DFT results

[HSE06 (relaxed in HSE06)] N_O in low-density a-InGaZnO₄ (5.53 g/cm³), O site with Ga–O = 1.86 Å, Zn–O = 1.96 Å and In–O = 2.11 Å before defect formation (remark: a learned potential made the glass; not checked against measurements, and a related check on crystals missed; one site in one model): effective two-electron correlation energy (U_eff) = -0.01 eV